DFT results

We ran RPBE on the (100) surface of HfSnS4 [P21] (6.2 Å film) and found that its valence band maximum below the vacuum level is 6.51 eV.
When an ultrathin sheet of orpiment (As$_2$S$_3$) (1 ML) is calculated with LDA, the valence band maximum below the vacuum level is 6.08 eV.
We ran PBE on the (11-20) ferroelectric LiTaO$_3$ surface [No. 161] (7.8 Å thick film) and found that its valence band maximum below the vacuum level is 7.02 eV.
We ran HSEsol on the (100) ordered AlP$_{0.5}$As$_{0.5}$ surface [No. 31] (9.9 Å thick film) and found that its valence band maximum below the vacuum level is 6.04 eV.